| Formula | Space group | Case | Theory | Density of states within about 0.2 eV of the Fermi energy [states/eV per atom] |
|---|---|---|---|---|
| AgAl2Cu | Cmme | on the lattice of IrCuAl2 | PBEsol | 0.318 |